With LAK on r2SCAN geometries, we obtain for an O atom (bonded to 1 In, 1 Ga and 1 Zn; 3.32 Å from the defect) at an O vacancy holding one H (charge -1; as H on metal; the missing O was bonded to 2 Ga and 1 Zn; nearest metals Ga at 1.8 Å, Ga at 1.9 Å, Zn at 2.4 Å, Zn at 3.1 Å and Zn at 3.3 Å) in low-density a-InGaZnO₄ (ρ = 5.24 g/cm³) (remark: such values missed their lab check; a learned potential made the glass; metals trap two of the electrons, and in HSE06 such forms are almost never as stable as charge +1) a ¹⁷O quadrupole coupling C_Q (eQV_zz/h) of 5.03 MHz.